DFT results

When NbGe7C8 [P3m1] is calculated with PET-OMat-S (machine-learned potential), the incompressibility is 163 GPa.
We ran DFT (LDA) on KBe4As3 [P4/mmm] and found that its incompressibility is 53 GPa.
We ran PET-OMat-S+D3(BJ) (machine-learned potential) on In2B2Al3P7 [R3m] and found that its incompressibility is 91 GPa.
We ran DFT (r2SCAN) on LiNiGa6 [P4/mmm] and found that its incompressibility is 71 GPa.
When MgCd₂Sc₆Ga₃ [C2/m] is calculated with DFT (PBEsol), the incompressibility is 77 GPa.
When Co₅Ni₃ [Cmmm] is calculated with PET-OMat-S (machine-learned potential), the incompressibility is 183 GPa.
We ran PET-OMat-S (machine-learned potential) on Ti2Sn3 [Fdd2] and found that its incompressibility is 76 GPa.
We ran MACE-MPA-0 (machine-learned potential) on La₃Ga₄ [Immm] and found that its incompressibility is 44 GPa.
We ran WC on ordered Zn₀.₂₅Mg₀.₇₅S [P4̄3m] and found that its incompressibility is 26 GPa.
When Cr₃Fe₃Ga₂ [Pmmm] is calculated with MACE-MPA-0 (machine-learned potential), the incompressibility is 143 GPa.
We ran DFT (PBEsol) on LiAlS₂ [R3m] and found that its incompressibility is 64 GPa.
When Co₃AgCu₃ [I4mm] is calculated with PET-OMat-S (machine-learned potential), the incompressibility is 148 GPa.
When CdGa₇ [Fm3̄m] is calculated with GAM, the incompressibility is 51 GPa.
When IFCl₂ [P1̄] is calculated with rVV10, the incompressibility is 14 GPa.
When GdScCu4 [Pnnm] is calculated with SevenNet-l3i5 (machine-learned potential), the incompressibility is 89 GPa.
We ran MACE-MPA-0 (machine-learned potential) on Fe2Ru5Si [Pbam] (remark: not the ground state) and found that its incompressibility is 262 GPa.